Computed values

HSE06 run on monoclinic Cs1 Ir3 Rb2 Se6 [Cm, #8] finished: average Se-site bond length (3 nearest neighbors) = 2.528 Å
r2SCAN run on monoclinic As4 Nb1 Se4 Ta3 [Pm, #6] finished: average Se-site bond length (3 nearest neighbors) = 2.743 Å